Crystal, Case, Method, Remark, Result
amorphous Si2N2O, F on O's site, hybrid DFT (HSE06), this method missed its lab check in oxides; a learned potential made the glass, σ[ε_vert(0→+1) − E_VBM] over sites 0.48 eV
a-O66.67Zr33.33, Ce-on-Zr substitution (Ce_Zr), hybrid DFT (HSE06), this method missed its lab check; a learned potential made the glass; only 2 of 6 sites gave a value, σ[ε_vert(+1→0) − E_VBM] over sites 0.22 eV